Computed values

crystal; symmetry; theory; result
monoclinic C₁₁H₁₀Br₂O₃; P2₁; r2SCAN+rVV10; "hull distance 302 meV atom⁻¹; atomisation energy per atom 4.77 eV/atom; mass density 2.19 g/cm^3"
TiV5(PO4)6; P1; r2SCAN+U; magnetization M 0.00 Bohr magnetons per atom
CsK2I3; Immm; r2SCAN+rVV10; computed min. direct gap (incl. SOC) 4.11 eV
tetragonal ScIn₄; I4/m; DFT-r2SCAN; "volume-normalized absorption cross section of a small nanosphere in water (400–700 nm) 9.5 μm²/μm³; volume-normalized absorption cross section of a small nanosphere in water (700–1350 nm) 3.1 μm²/μm³"
CoPt2Te6; P-31m; r2SCAN+rVV10; "optical reflectivity R at 450 nm 58 %; optical reflectivity R at 550 nm 58 %; optical reflectivity R at 633 nm 57 %; optical reflectivity R at 650 nm 57 %"
hexagonal GdCd₃; P6₃/mmc; DFT-r2SCAN; DOS at E_F 0.45 per eV per atom
tetragonal Ca₂EuSbBr₃; P4/mmm; r2SCAN+rVV10; splitting between the top valence band and the next same-spin band 0.00 eV
triclinic Sb₂F₁₃; P1̄; DFT-HSE06; computed E_g (one spin channel) 6.89 eV
hcp Kr; P63/mmc; r2SCAN+rVV10; E_f -0.14 eV/atom
monoclinic Ba₃ZnW₂O₉; C2; r2SCAN+U shifted to the HSE06 gap; "computed onset energy in excess of the band gap E_g 0.72 eV; photon energy at which the direct absorption coefficient reaches 10 μm⁻¹ 1.71 eV; α_dir(589 nm) 0.34 per μm; ideal solar cell efficiency η (thickness L = 0.5 μm, direct absorption) 12.7 %"
orthorhombic SrPdP₂; Cmcm; DFT-r2SCAN; "width of the energy range where the principal components of Re ε differ in sign 0.00 eV; mean interband ε″ (800–2500 nm) 29"
monoclinic Na₂TcF₇; C2/c; DFT-r2SCAN; "d_NN(Tc–F) 1.92 Å; d_NN(Na–F) 2.32 Å"
tetragonal Ba₂AgScO₄; P4/mmm; DFT-r2SCAN; K_0 91 GPa
monoclinic NpPuBr₅; P2₁/m; r2SCAN+rVV10; "energy separation between the spin-up and spin-down valence band maxima 3.01 eV; onset of opposite-spin states above the bottom of the conduction band 0.77 eV"
V2CTe2; R-3m; r2SCAN+rVV10; "d_NN(V–C) 2.12 Å; d_NN(V–Te) 2.71 Å"
orthorhombic NiCuAl; Cmcm; DFT-r2SCAN; "average volume of nickel atoms by Bader partitioning 16.1 Å3; average volume of copper atoms by Bader partitioning 13.0 Å3; average volume of aluminum atoms by Bader partitioning 5.9 Å3"
monoclinic Sr₂Rh₂Sn; C2/c; DFT-r2SCAN; "CIE L* 78; color coordinate a* 0.00; yellowness (b*) 5; C* (CIELAB color) 5"
orthorhombic Ti₃Ni₄Si₄; Immm; DFT-r2SCAN; "mean Bader effective charge Q_B of Ti 1.43 e; mean Bader effective charge Q_B of Ni -0.69 e; mean Bader effective charge Q_B of Si -0.38 e"
Y2In; P63/mmc; DFT-r2SCAN; "electron occupation of the 4d subshell per yttrium atom 2.0; DOS-weighted average of E − E_F over occupied Y 4d states -1.37 eV; electron occupation of the 5s subshell per indium atom 1.2; DOS-weighted average of E − E_F over occupied In 5s states -5.66 eV; electron occupation of the 5p subshell per indium atom 2.6; DOS-weighted average of E − E_F over occupied In 5p states -1.62 eV"
triclinic La₄FeGa₃O₁₂; P1̄; r2SCAN+U; "hole effective mass at 9° from the c axis 1.5 m₀; m*_h (10° off [11̄0]) 2.1 m₀; m*_h (6° off [110]) 3.1 m₀"
abhurite (Sn₂₁O₆(OH)₁₄Cl₁₆); -; DFT-r2SCAN; "electron occupation of the 1s subshell per hydrogen atom 0.3; centroid of the occupied H 1s PDOS (E_VBM = 0) -6.51 eV; electron occupation of the 3p subshell per chlorine atom 5.5; centroid of the occupied Cl 3p PDOS (E_VBM = 0) -1.94 eV"
hexagonal LaCuZn; P6̄m2; DFT-r2SCAN; "electron occupation of the 5d subshell per lanthanum atom 2.6; DOS-weighted average of E − E_F over occupied La 5d states -2.06 eV; electron occupation of the 4f subshell per lanthanum atom 0.2; DOS-weighted average of E − E_F over occupied La 4f states -1.39 eV; electron occupation of the 3d subshell per copper atom 9.7; DOS-weighted average of E − E_F over occupied Cu 3d states -3.14 eV"
orthorhombic EuSeO₃; Pnma; DFT-r2SCAN; "electron occupation of the 2p subshell per oxygen atom 4.7; centroid of the occupied O 2p PDOS (E_VBM = 0) -6.18 eV"
orthorhombic VWRhPt; Pmmm; DFT-r2SCAN; "Re ε_r at 633 nm wavelength 2.7; optical dielectric constant (imaginary part, 633 nm) 42"